DFT results

formula	space group	case	method	result
B2Ru	Pmmn, No. 59	+2% [001] uniaxial strain	r2SCAN meta-GGA	longest Ru bond length in the first coordination shell 2.317 angstrom; average transverse strain -0.376 %
Nb2O8RuW	Cmm2, No. 35	-	GGA-PBE	longest Ru bond length in the first coordination shell 2.080 angstrom
Br3Cl3Ru2	Amm2, No. 38	+1% [100] uniaxial strain	rev-vdW-DF2	longest Ru bond length in the first coordination shell 2.489 angstrom; average transverse strain -0.216 %
RhRu5	Pmm2, No. 25	biaxially strained by +1% in the (001) plane	GGA-PBE	longest Ru bond length in the first coordination shell 2.750 angstrom; strain perpendicular to the (001) plane -0.594 %
WRuO4	Cmmm	-1% biaxial strain in the (010) plane	GGA-PBEsol	longest Ru bond length in the first coordination shell 1.991 angstrom; strain perpendicular to the (010) plane 0.405 %
Al4Co2PtRu	Cmmm, No. 65	-	GGA-PBEsol	longest Ru bond length in the first coordination shell 2.547 angstrom
RuCoNi	C2/m	+3% uniaxial strain along [010]	r2SCAN meta-GGA	longest Ru bond length in the first coordination shell 2.748 angstrom
Al2CoRu	P21, No. 4	biaxially strained by +1.5% in the (100) plane	DFT-LDA	longest Ru bond length in the first coordination shell 2.925 angstrom; strain perpendicular to the (100) plane -1.335 %
Ru2AsS	Pmm2	at 15 GPa	DFT-LDA	longest Ru bond length in the first coordination shell 2.858 angstrom; volume strain εV -6.706 %
RuSe2	Pnnm, No. 58	-	GGA-PBEsol	longest Ru bond length in the first coordination shell 2.456 angstrom
AgIrRu2	Pmm2, No. 25	biaxially strained by +0.5% in the (001) plane	GGA-PBEsol	longest Ru bond length in the first coordination shell 2.971 angstrom; strain perpendicular to the (001) plane -0.479 %
NbO4Ru	Cmmm, No. 65	+3.6% [100] uniaxial strain	DFT-LDA	longest Ru bond length in the first coordination shell 2.000 angstrom; average transverse strain -1.211 %
ORuS	Pmn21, No. 31	biaxially strained by +1.6% in the (001) plane	GGA-PBEsol	longest Ru bond length in the first coordination shell 2.276 angstrom; strain perpendicular to the (001) plane -1.400 %
PtRuS4	Cmmm, No. 65	at 9 GPa	GGA-PBEsol	longest Ru bond length in the first coordination shell 2.297 angstrom; volume strain εV -5.377 %
marcasite-type RuP2	Pnnm	+3% uniaxial strain along [100]	r2SCAN meta-GGA	longest Ru bond length in the first coordination shell 2.393 angstrom; average transverse strain -0.800 %
GaPRu2	P21, No. 4	-3% [001] uniaxial strain	GGA-PBEsol	longest Ru bond length in the first coordination shell 2.505 angstrom; average transverse strain 1.133 %
RuCo2NiSi8	Cm	+1% uniaxial strain along [001]	GGA-PBEsol	longest Ru bond length in the first coordination shell 2.441 angstrom; average transverse strain -0.347 %
Co7Ru	Amm2, No. 38	-	GGA-PBE	longest Ru bond length in the first coordination shell 2.569 angstrom
TaNbRu5Pt	Pmm2	-	GGA-PBE	longest Ru bond length in the first coordination shell 2.792 angstrom
Al3CuNb2Ru4	Amm2, No. 38	biaxially strained by -0.8% in the (010) plane	r2SCAN meta-GGA	longest Ru bond length in the first coordination shell 3.120 angstrom; strain perpendicular to the (010) plane 0.713 %
Co4CuRu	C2/m, No. 12	+2.4% [100] uniaxial strain	GGA-PBE	longest Ru bond length in the first coordination shell 2.579 angstrom; average transverse strain -0.514 %
CaO6Ru2Sr	Imm2, No. 44	-1.5% [100] uniaxial strain	r2SCAN meta-GGA	longest Ru bond length in the first coordination shell 2.007 angstrom; average transverse strain 0.431 %
RuRh	C2	at 16 GPa	r2SCAN meta-GGA	longest Ru bond length in the first coordination shell 2.669 angstrom; volume strain εV -4.467 %
GeRuSe4	Cmmm	-	GGA-PBE	longest Ru bond length in the first coordination shell 2.508 angstrom
TaRuIrCo	Pmmm	+0.8% uniaxial strain along [100]	r2SCAN meta-GGA	longest Ru bond length in the first coordination shell 2.702 angstrom; average transverse strain -0.304 %
As3CoHf3Ru2	Amm2, No. 38	biaxially strained by +1.5% in the (001) plane	GGA-PBE	longest Ru bond length in the first coordination shell 3.053 angstrom; strain perpendicular to the (001) plane -1.280 %
CoPtRuSi6	Imm2, No. 44	-	GGA-PBE	longest Ru bond length in the first coordination shell 2.457 angstrom
AlCuRu	Fmmm, No. 69	+2.4% [001] uniaxial strain	GGA-PBEsol	longest Ru bond length in the first coordination shell 2.901 angstrom; average transverse strain -0.741 %
Mo3P2Ru3	Pm, No. 6	at 4 GPa	GGA-PBEsol	longest Ru bond length in the first coordination shell 2.941 angstrom; volume strain εV -1.587 %
Co2RuSi3V3	Imm2, No. 44	-	GGA-PBEsol	longest Ru bond length in the first coordination shell 2.501 angstrom
Co3Pd2RuSi3	Amm2, No. 38	-	GGA-PBEsol	longest Ru bond length in the first coordination shell 3.050 angstrom
BaO6Ru2Sr	Amm2, No. 38	-	GGA-PBEsol	longest Ru bond length in the first coordination shell 2.040 angstrom